DFT results

compound & symmetry & case & method & lattice constant a [Å] & lattice constant c [Å] & mean distance from the doped site to its nearest neighbour [Å] & change in volume per atom [%] \\
\hline
3R beta-CuCNS & R3m & W substituting for Cu, 1 in 8 & DFT (r2SCAN) & 3.772 & 16.52 & 1.978 & 0.035 \\